Calculations on the reaction SiCl3N(CH3)2* → SiCl2N(CH3)2* + Cl* on Mo/Si-terminated tetragonal MoSi2(110) with harmonic transition-state theory on rev-vdW-DF2 (remark: this method missed its lab check on barriers; no saddle was found on the path) yield a log10 of the forward rate constant in s⁻¹ (200 °C) of 13.0, a log10 of the forward rate constant in s⁻¹ (300 °C) of 13.0, a log10 of the forward rate constant in s⁻¹ (400 °C) of 13.1, a log10 of the backward rate constant in s⁻¹ (300 °C, per site at unit coverages) of 6.9 and a log10 of the reaction probability per collision from the gas (300 °C) of 0.0.

Calculations on amorphous InGaZnO₄ with an O vacancy (mean over sites) with HISS + transition-state theory with r2SCAN prefactors (remark: a learned potential made the glass; not checked against measurements) yield a log10 of the lowest-barrier hop's rate per second (charge +2, the vacancy moves, at 100 °C) of 3.2.